Calculated properties

crystal  space group  system  functional  ionisation energy [eV]
(110) monoclinic Na5Cl4Br surface  C2/m  3.8 Å thick film  DFT (r2SCAN)  6.79
(100) orthorhombic CsNa2H3 surface  Immm  8.2 Å thick film  HSEsol  4.52
(100) tetragonal Zn2GaPN4 surface  I-4  4.5 Å thick film  hybrid DFT (HSE06)  6.09
trigonal Y2GeCl2  P-3m1  2D sheet, 2 layers thick  rVV10  4.41